Simulation summary

ZrPdAg (P4/nmm), V substituting for Zr, 1 in 8
functional: r²SCAN+SOC
substitution energy E_sub: 1.1 eV

Pd1 Sr1 Te1 (P-6m2), neutral missing tellurium atom (v_{Te}) (site 2 of 2), 36-atom cell, from the pure elements
functional: HSE06 hybrid DFT
remark: doubtful: it includes the strain energy of another functional's geometry
formation enthalpy: 3.7 eV